Computed values

Task: estimate the rev-vdW-DF2 result for the reaction Al(CH3CH(CH2)CH3)(N(CH3)2)* → Al(N(CH3)2)* + CH3CH(CH2)CH3* on Al-terminated γ-TiAl(110) (remark: this method puts whole depositions too far uphill).
Answer: reaction energy with each species adsorbed separately 0.86 eV

Q: What does RPBE//rev-vdW-DF2 give for the reaction CH2CHCCH2* → CH2CCHCH* + H* on Rh(111)?
A: The barrier height from the adsorbed reactant to the transition state is 0.59 eV.

Q: What does optB88-vdW//r²SCAN+rVV10 give for the reaction O-H* + Hf(MeCp)2Me(OMe) → O-Hf(MeCp)2Me* + MeOH (Hf(MeCp)2Me(OMe) = methoxo(methyl)bis(methylcyclopentadienyl)hafnium) on amorphous TiO₂ with 4.1×10¹⁴ OH/cm² (surface cell area 1.46 nm²) (remark: not checked against measurements; one patch of a glass that a learned potential made)?
A: The final-state energy with products adsorbed, relative to reactants at infinite separation is -1.62 eV, the ΔE_r for non-interacting reactants going to non-interacting products is -1.30 eV and the desorption energy of the gaseous by-product is 0.31 eV.

Q: What does HSE06 on r²SCAN geometries give for a Ga atom (neighbours O at 1.85, 1.86 and 1.87 Å; nearest metal In at 3.02 Å; 1.77 Å from the defect) with the most spin in its sphere at an O vacancy holding one H (charge 0; as H on metal; the missing O was bonded to 3 Ga; nearest metals Ga at 1.8 Å, In at 2.0 Å, Ga at 2.7 Å, Ga at 3.3 Å and Ga at 3.4 Å) in a-In-Ga-O (cation ratio In:Ga = 1:1) (remark: a learned potential made the glass; this form is never the stable one in HSE06)?
A: The atomic s spin population ρ_s in the PAW sphere is 0.080 electrons, the p component of the local spin magnetization in the PAW sphere is 0.107 electrons and the n_d↑ − n_d↓ in the atom's PAW sphere is 0.009 electrons.

Q: What does ωB97M-V/SMD//B3LYP-D4 give for the aqueous cleavage of the Si-Si bond of Si(OH)-Si at a corner of a ten-atom cage cut from silicon and capped with H, as on a (111) face (a cluster model of silicon) by water (3 additional explicit water molecules, pure water, associative mechanism) (remark: this method missed its lab check)?
A: The reactant-complex free energy at 25 °C, referenced to the free reactants is 15.1 kJ/mol, the relative Gibbs energy of intermediate 1 (adduct, 25 °C, separated reactants = 0) is 87.6 kJ/mol, the ΔG of the second intermediate vs. separated reactants (bond broken, new group bound to the center, 25 °C) is 102.5 kJ/mol and the ΔG(separated reactants → product complex) at 25 °C is -63.5 kJ/mol.

Q: What does ωB97M-V//ωB97X-D3(BJ) give for the gas-phase dissociation Ru(cod)(CO)3 → Ru(CO)3 + cod (cod: 1,5-cyclooctadiene) (remark: not checked against measurements)?
A: The bond dissociation energy D_0 is 2.50 eV.

Task: estimate the transition-state theory on HSE06-D3(BJ)//r²SCAN+rVV10 result for the reaction O-H* + MoO2(acac)2 → O-MoO2(acac)* + Hacac (MoO2(acac)2 = bis(acetylacetonato)dioxomolybdenum) on amorphous MoO₃, OH coverage 4.1 nm⁻² (native MoOx model) (10 Pa gas pressure, 1.46 nm² cell) (remark: not checked against measurements; a structure isn't fully relaxed; one patch of a glass that a learned potential made; with estimated vibrations).
Answer: log10[k_des(product) (s⁻¹)] at 250 °C 12.2

Task: estimate the r²SCAN-D4//ωB97X-D3(BJ) result for gaseous CuCp(CNMe) (name: (cyclopentadienyl)(methyl isocyanide)copper) (remark: not checked against measurements; the ion is at best metastable).
Answer: anion VDE 1.07 eV

Task: estimate the PBE0-D3(BJ) result for gaseous BHF2.
Answer: magnitude of the dipole moment 0.90 D, HOMO energy level -10.88 eV, calculated ΔE_HOMO-LUMO 10.40 eV, E_ZPE 47.0 kJ/mol, entropy at 298 K and standard pressure 245 J/(mol K) and calculated harmonic wavenumber of the strongest IR absorption band 1438 1/cm

Q: What does rev-vdW-DF2 give for AlH₂(acetylacetonate) adsorbed on Al/Ni-terminated NiAl(110) (acac: acetylacetonate)?
A: The maximum Al-H bond length within the adsorbate is 1.92 angstrom.

Task: estimate the a collision-limit estimate on CCSD(T)//PBE0-D3(BJ) result for the gas-phase reaction MoFCl5 → MoCl5 + F (remark: not checked against measurements).
Answer: upper-limit estimate of log10(k_∞ / s⁻¹) at T = 200 °C -11.1, upper-limit estimate of log10(k_∞ / s⁻¹) at T = 300 °C -6.1 and upper-limit estimate of log10(k_∞ / s⁻¹) at T = 400 °C -2.6

Q: What does ωB97M-V//ωB97X-D3(BJ) give for the gas-phase dissociation B2Br4⁺ → BBr2⁺ + BBr2 (parent molecule: diboron tetrabromide) (remark: not checked against measurements)?
A: The fragmentation energy at 0 K is 1.90 eV.

Q: What does r²SCAN+rVV10 give for a free-standing (010) film of 4 cation layers cut from non-polar orthorhombic (Pbcn) HfO2 (indexed on a 4.9 × 5.7 × 5.2 Å cell, bare) (remark: not checked against measurements)?
A: The avg. bond length (cation layer no. 1 from the surface, top/bottom avg.) is 2.037 angstrom and the avg. bond length (cation layer no. 2 from the surface, top/bottom avg.) is 2.080 angstrom.

Q: What does B2GP-PLYP-D3(BJ)//ωB97X-D3(BJ) give for the gas-phase dissociative electron attachment e⁻ + PO(OMe) → P(OMe)⁻ + O (remark: not checked against measurements)?
A: The E_th (thermochemical, 0 K) is 6.46 eV.

Q: What does RPBE on r²SCAN+rVV10 geometries give for a short-circuited Ru(0001)/HfO₂(001)/Ru(0001) capacitor with a polar Pca2_1 film (8 cation layers, hexagonal close-packed Ru strained into lattice match with the film, sharp-interface monodomain model, P relative to Fm-3m fluorite) (remark: not checked against measurements; the electrode is strained by up to 6.4%)?
A: The out-of-plane electric field in the film (negative when opposite to the polarization) is 1.1 MV/cm.

Q: What does r²SCAN+rVV10 give for one Cs atom on a free-standing trigonal-prismatic (1H) WSe₂ monolayer missing one Se atom from its upper face (at its adsorption site for approach from above)?
A: The Bader charge on the Cs atom is 0.85 e, the Hirshfeld-partitioned spin magnetization on Cs is 0.01 μB, the net magnetic moment (spin) is 1 μB, the minimum Cs–Se separation is 3.71 angstrom and the minimum Cs–W separation is 4.08 angstrom.